At the DFT (r2SCAN) level, Zn substituting for Mg (site 2 of 2) in β-MgMoO4 (C2/m) (1 in 4) shows a lattice constant a of 10.29 Å, a lattice constant b of 9.253 Å, a lattice constant c of 7.050 Å, a mean distance from the doped site to its 6 nearest neighbours of 2.091 Å and a change in volume per atom of 0.191 %.
According to DFT (r2SCAN), CrFePt6 (P4/mmm) has a lattice constant a of 5.506 Å, a lattice constant c of 3.904 Å, a density of 17.93 g/cm³, a mean distance to the nearest neighbour of 2.745 Å and a mean distance from Pt to its 12 nearest neighbours of 2.756 Å.
According to DFT (r2SCAN), Y2IrNi (P21/m) has a lattice constant a of 5.616 Å, a lattice constant b of 4.068 Å, a lattice constant c of 7.774 Å, a density of 8.545 g/cm³, a mean distance to the nearest neighbour of 2.717 Å and a β of the conventional cell of 110.3 °.
According to DFT (r2SCAN), substitutional vanadium on the W site in orthorhombic WZn3N4 (Pmn2_1) (1 of 4 replaced) has a lattice constant a of 6.478 Å, a lattice constant b of 5.608 Å, a lattice constant c of 5.294 Å, a mean distance from the doped site to its 4 nearest neighbours of 1.817 Å and a change in volume per atom of -1.303 %.
At the DFT (r2SCAN) level, monoclinic ZnInScSe3 (P2_1/m) shows a lattice constant a of 7.995 Å, a lattice constant b of 3.932 Å, a lattice constant c of 10.62 Å, a density of 4.934 g/cm³, a mean distance to the nearest neighbour of 2.625 Å and a β of the conventional cell of 111.4 °.
At the hybrid DFT (HSE06) level, orthorhombic ZnCdMgSe3 (Imm2) shows a lattice constant a of 4.185 Å, a lattice constant b of 4.189 Å, a lattice constant c of 17.87 Å, a density of 4.655 g/cm³, a mean distance to the nearest neighbour of 2.544 Å and a shortest distance between two atoms of 2.493 Å.
At the DFT (PBEsol) level, rhombohedral HNiOCl (R3m) shows a lattice constant a of 3.246 Å, a lattice constant c of 16.52 Å, a density of 3.671 g/cm³, a mean distance to the nearest neighbour of 1.568 Å and a shortest distance between two atoms of 0.984 Å. Experiment gives HNiOCl (C19 type, hexagonal 6-layer cell, R-3m) a density of 3.55 g/cm³ (X-ray density).
At the DFT (r2SCAN) level, substitutional Sb on the Hg site (SbHg) in cubic HgTe (F-43m) (1 of 16 replaced) shows a lattice constant a of 6.623 Å, a mean distance from the doped site to its 4 nearest neighbours of 2.999 Å and a change in volume per atom of 1.992 %.
At the DFT (r2SCAN) level, substitutional W on the vanadium site (W_V) in A15 PtV3 (1 of 24 replaced) shows a lattice constant a of 4.794 Å, a mean distance from the doped site to its 14 nearest neighbours of 2.804 Å and a change in volume per atom of 0.660 %.
At the DFT (r2SCAN) level, substitutional La on the Ca site (LaCa) in trigonal MnCaF6 (P312) (1 of 6 replaced) shows a lattice constant a of 5.111 Å, a lattice constant c of 4.887 Å, a mean distance from the doped site to its 6 nearest neighbours of 2.342 Å and a change in volume per atom of 2.333 %.
At the DFT (r2SCAN) level, trigonal Ge6SSe3Te2 (P3m1) shows a lattice constant a of 3.988 Å and a lattice constant c of 21.44 Å.
At the DFT (PBEsol) level, Ti2CoCu (P4mm) shows a lattice constant a of 3.028 Å and a lattice constant c of 17.51 Å.
At the DFT (r2SCAN) level, substitutional Ga on the Cd site (GaCd) in tetragonal SnCd2SiAs4 (I-42m) (1 of 8 replaced) shows a lattice constant a of 5.881 Å, a lattice constant c of 12.02 Å, a mean distance from the doped site to its 4 nearest neighbours of 2.490 Å and a change in volume per atom of -0.420 %.
At the DFT (r2SCAN) level, substitutional Pd on the Au site (PdAu) in orthorhombic AuRh2Y5 (Fmmm) (1 of 4 replaced) shows a lattice constant a of 10.67 Å, a lattice constant b of 10.69 Å, a lattice constant c of 13.63 Å, a mean distance from the doped site to its 10 nearest neighbours of 3.226 Å and a change in volume per atom of -0.214 %.
According to DFT (r2SCAN), substitutional Hf on the Zr site (HfZr) in tetragonal CuNiZr4 (I422) (1 of 16 replaced) has a lattice constant a of 6.565 Å, a lattice constant c of 5.180 Å, a mean distance from the doped site to its 15 nearest neighbours of 3.163 Å and a change in volume per atom of -0.198 %.
According to DFT (r2SCAN), substitutional Nb on the Pd site (NbPd) in trigonal In3Pd2 (P-3m1) (16.7% Nb doping) has a lattice constant a of 4.615 Å, a lattice constant c of 5.578 Å, a mean distance from the doped site to its 11 nearest neighbours of 2.923 Å and a change in volume per atom of 3.037 %.